DFT results

BiPoI (P3m1) by r2SCAN+rVV10 → n-type DOS effective mass 0.22 m_0, 300 K effective density of conduction-band states N_C 2.5e+18 per cm³, energy separation between the two lowest conduction bands 0.76 eV, hole effective mass 0.53 m_0, m*_DOS,h 0.99 m_0, effective valence band density of states (300 K) 2.5e+19 per cm³
Ag12Zn3Al (P4/mmm) by r2SCAN meta-GGA → volume 17 Å^3/atom
La3Cu2S6 (I4/mmm) by r2SCAN meta-GGA → imaginary part of the interband dielectric function at 3 eV 5.7, imaginary part of the interband dielectric function at 5 eV 11
Ti3Ta4Nb4 (C2/m) by r2SCAN meta-GGA → Ti 3d projected DOS at the Fermi level (states/eV per Ti atom) 1.51, Ta 5d projected DOS at the Fermi level (states/eV per Ta atom) 1.06, Nb 4d projected DOS at the Fermi level (states/eV per Nb atom) 1.17
Rb3UPu2S6 (C2/m) by r2SCAN+rVV10 → magnetic moment at the U site 2.42 μ_B, magnetic moment at the Pu site 4.84 μ_B
Ca2LaNi2Pt7 (R-3m) by r2SCAN meta-GGA → compression modulus 158 GPa
PbInBr2F (Pmmn) by r2SCAN+rVV10 → computed energy gap 2.6 eV
BaCuAmSe3 (Cmcm) by r2SCAN+rVV10 → Drude plasma energy ħΩ_p 1.39 eV, v_F,rms 2.07 ×10⁵ m/s, ρ_0λ product 57.0 ×10⁻¹⁶ Ω m², minimum plasma energy ħω_p 0.50 eV, Drude plasma energy (maximum over directions) 1.97 eV, ρλ product along the best axis 29.5 ×10⁻¹⁶ Ω m²
TlNiVBr6 (C2) by r2SCAN+U+rVV10 → effective mass of holes at 9° to the c-axis 1.5 m_0, m_h* (9° from a*) 4.5 m_0, b-axis hole effective mass 8.3 m_0
Ca2GaTaO6 (P21/c) by r2SCAN meta-GGA → Pugh's ratio B/G 1.90, longitudinal sound velocity 7.13 km s⁻¹, v_t 3.97 km s⁻¹, mean sound speed 4.42 km s⁻¹, θ_D 583 K, minimum phonon thermal conductivity 1.6 W/m·K
PtGeSe (P2_13) by r2SCAN meta-GGA → shear elastic modulus 78.5 GPa, modulus of elasticity 197 GPa, negative ratio of transverse to axial strain 0.26, mass per unit volume 10.3 g/cm^3, bulk modulus B 135 GPa, elastic anisotropy index Aᵁ 0.22; vs experimental value: PtGeSe (Pca21): density = 10.57 g/cm³ (X-ray density)
Ra2MnB6O12 (R-3) by HSE06 hybrid DFT → computed smallest direct band-gap energy E_g,dir 5.12 eV, computed SOC-corrected band gap 4.88 eV
Sc3AuC (Pm-3m) by r2SCAN meta-GGA → imaginary part of the interband dielectric function at 0.5 eV 52, imaginary part of the interband dielectric function at 0.75 eV 27, imaginary part of the interband dielectric function at 1 eV 9.9, imaginary part of the interband dielectric function at 1.25 eV 7.9, imaginary part of the interband dielectric function at 1.5 eV 10, imaginary part of the interband dielectric function at 2 eV 12
FeNi4Ir (Cmmm) by r2SCAN meta-GGA → average Bader volume of Fe 9.5 Å^3, average Bader volume of Ni 10.7 Å^3, average Bader volume of Ir 16.6 Å^3
In3S4 (Fd-3m) by HSE06 hybrid DFT → computed SOC-corrected band gap 0.00 eV
La4Sn2O (I4/mmm) by r2SCAN meta-GGA → main component V_zz of the EFG tensor at Sn -3.93 ×10²¹ V/m², EFG asymmetry parameter η at the Sn site 0.00, main component V_zz of the EFG tensor at O 5.40 ×10²¹ V/m², EFG asymmetry parameter η at the O site 0.00, absolute value of the nuclear quadrupole coupling constant of oxygen 3.34 MHz, highest O NQR frequency 1.00 MHz
ScPd6Sb2 (C2/m) by r2SCAN meta-GGA → Drude plasma energy ħΩ_p 4.02 eV, v_F,rms 5.08 ×10⁵ m/s, ρ_0λ product 16.1 ×10⁻¹⁶ Ω m², minimum plasma energy ħω_p 3.73 eV, Drude plasma energy (maximum over directions) 4.52 eV, ρλ product along the best axis 12.6 ×10⁻¹⁶ Ω m²
KNa2CuH4 (I-4) by r2SCAN meta-GGA → volume 15 Å^3/atom
MgMnB4 (Cmmm) by r2SCAN meta-GGA → optical absorption per unit volume of a small spherical particle in water between 400 and 700 nm 12 μm²/μm³, optical absorption per unit volume of a small spherical particle in water between 700 and 1350 nm 2.8 μm²/μm³
Ca4Al6PoO12 (I-43m) by r2SCAN shifted to the HSE06 gap → photon energy at which the direct absorption coefficient reaches 10 μm⁻¹ 4.58 eV, direct optical absorption coefficient α at λ = 589 nm 0.00 per μm, limiting efficiency of a 0.5-micrometre-thick solar cell based on the direct absorption spectrum 0.5 %
CaIrInGa (Cmc21) by r2SCAN meta-GGA → average Bader volume of Ca 13.8 Å^3, average Bader volume of Ir 26.9 Å^3, average Bader volume of In 23.4 Å^3, average Bader volume of Ga 18.6 Å^3
Ta3WMn2 (P4/mmm) by r2SCAN meta-GGA → real permittivity ε′ at 633 nm 8.1, imaginary permittivity ε″ at 633 nm 31
Sc2ZrSnB (P4/mmm) by r2SCAN meta-GGA → volume 20 Å^3/atom
Rb3In(OH)6 (R-3c) by r2SCAN meta-GGA → E above hull 0.0 meV atom⁻¹, cohesive energy per atom 3.65 eV/atom, mass per unit volume 3.63 g/cm^3